DFT results

compound & symmetry & functional & Ca 3d partial density of states at the Fermi level per eV per Ca atom & Rh 4d partial density of states at the Fermi level per eV per Rh atom & Si 3p partial density of states at the Fermi level per eV per Si atom \\
\hline
Ca2RhSi & R3m & r2SCAN+rVV10 & 0.38 & 0.56 & 0.83 \\